DFT results

Q: What does r2SCAN shifted to the HSE06 gap give for ScGaO3 (R-3)?
A: The static refractive index n(0) is 1.96, the high-frequency dielectric constant ε_∞ is 3.86, the RI at 589 nm is 2.00, the long-wavelength refractive-index anisotropy is 0.054, the birefringence at 589 nm is 0.057 and the V-number is 45.

Task: estimate the r²SCAN result for orthorhombic Ir5PtAl6 intermetallic (Cmmm).
Answer: electronic density of states at the Fermi level N(E_F) 0.23 per eV per atom

Q: What does r²SCAN give for Ba2InSi (Amm2)?
A: The resistivity–mean free path product along the worst axis is 142 ×10⁻¹⁶ Ω m².

Task: estimate the r²SCAN result for monoclinic Ba3Pd4In2 intermetallic (C2/m).
Answer: ratio of absorption cross-section to particle volume for a small sphere suspended in water at wavelengths of 400 to 700 nm 27 μm²/μm³ and ratio of absorption cross-section to particle volume for a small sphere suspended in water at wavelengths of 700 to 1350 nm 6.9 μm²/μm³

Q: What does r2SCAN+rVV10 shifted to the HSE06 gap give for Na5P3O10·6H2O (P-1)?
A: The threshold energy for direct absorption of 1 per micrometer is 7.40 eV, the calculated onset–gap separation (E_onset − E_gap) is 0.96 eV, the threshold energy for direct absorption of 10 per micrometer is 8.63 eV, the α at 589 nm (direct transitions only) is 0.00 per μm and the ideal solar conversion efficiency of a 0.5 micron thick PV cell without phonon-assisted absorption is 0.0 %.

Q: What does r²SCAN give for orthorhombic Lu3O2F5 (Pnma)?
A: The n(F 2p) per atom summed over filled states is 5.6 and the VBM-referenced center of mass of the occupied F 2p partial DOS is -3.92 eV.

Task: estimate the r²SCAN result for monoclinic tin(IV) sulfate (P21/c).
Answer: avg. Bader charge (Sn) 2.76 e, avg. Bader charge (S) 4.08 e and avg. Bader charge (O) -1.37 e

Task: estimate the r2SCAN+U result for tetragonal zinc manganese fluoride ZnMn2F6 (P42/mnm).
Answer: electron band mass 0.51 m_0